Simulation summary

Formula; Space group; Case; Functional; Remark; Result
SiS₂ (silicon disulfide); P2₁/c; -; DFT-HSE06; -; theoretical electronic band gap 4.08 eV
Hf₂Sb₃Te; P4mm; -; r2SCAN+rVV10; -; "density ρ 9.69 g/cc; decomposition energy (negative if stable) 118 meV/atom; cohesive energy per atom 4.55 eV atom⁻¹; total DOS at the Fermi energy 0.21 per eV per atom"
Nb₂VB₆ (101̄3) surface; P6/mmm; -; the study of adsorption in HSE06 (starting from r2SCAN's structures); -; ΔE_O* (HSE06) -1.285 eV
ScHf5N6; C2/m; interstitial Cl; DFT-r2SCAN; -; net cell magnetic moment change ΔM for one added Cl atom 0.00 μB
Ce2Mo2C3; C2/m; (31-1) surface; the study of a molecule's splitting in DFT (r2SCAN, on a path from the gas that only a learned potential relaxed); on (31−1); Ea(H₂(g) dissociative adsorption, r2SCAN) 0 eV
TiV2C2; R-3m; -; DFT-r2SCAN; -; "density ρ 5.46 g/cc; decomposition energy (negative if stable) 8 meV/atom; cohesive energy per atom 6.59 eV atom⁻¹; total DOS at the Fermi energy 0.29 per eV per atom"
BaAg₂SnTe₄ (010) surface; I222; -; the study of adsorption in HSE06 (starting from r2SCAN's structures); -; HSE06 adsorption energy of CO -0.21 eV
Mg₁₆SiC₇; Fm3̄m; start: HSE06, carriers: holes; G0W0@HSE06; -; "G0W0 hole effective mass along the lightest direction 0.75 m₀; one-shot GW effective mass of holes in the heaviest direction 0.75 m₀; assured DOS mass md* for holes from G₀W₀ 1.41 m₀; Nv*K* (holes, G_0W_0) 2.6; assured hole complexity factor (G0W0) 2.6"